zero-bias MIM junction of FE Hf$_{0.5}$Zr$_{0.5}$O$_{2}$(001) (Pca2_1) with W(110) on both sides, 8 cation planes thick, ordered alloy, bcc W strained to fit the film, abrupt single-domain model, polarization counted from cubic fluorite, with 1 O added for each outermost cation at its top interface, polarized away from the top interface by TASK on r2SCAN+rVV10 geometries (remark: not checked against measurements) → electron barrier shift ΔΦ$_{e}$ at the upper interface (nonstoichiometric minus stoichiometric) 0.60 eV
a shorted capacitor of polar (Pca21) Hf0.5Zr0.5O2 (001) between Mo(110) electrodes, 8 cation planes thick, ordered alloy, bcc Mo strained to fit the film, abrupt single-domain model, polarization counted from cubic fluorite, with 1/2 O added for each outermost cation at its top interface, polarized toward the top interface by PBEsol on r2SCAN+rVV10 geometries (remark: not checked against measurements) → electron barrier shift ΔΦ$_{e}$ at the upper interface (nonstoichiometric minus stoichiometric) 0.09 eV